zincblende AlP, Zr$_{Al}$ / DFT-r2SCAN / nearest-neighbour Zr–P distance, charge state +1: 2.51 angstrom / off-centre displacement of the Zr atom at charge +1: 0.11 angstrom / nearest-neighbour Zr–P distance, charge state 0: 2.51 angstrom / off-centre displacement of the Zr atom at charge 0: 0.09 angstrom